DFT results

[r2SCAN+rVV10] single adsorbed molybdenum atom on (110)-oriented tungsten strained 1.5% in biaxial tension: adatom–W bond length (shortest) at the lowest-barrier diffusion transition state = 2.38 Å, transition-state height above the clean surface's topmost atom, for the lowest-barrier hop = 1.87 Å, q_Bader at the saddle point of the easiest hop = -0.04 e, magnitude of the adatom's Hirshfeld spin moment at the transition state of the lowest-barrier hop = 0.00 μB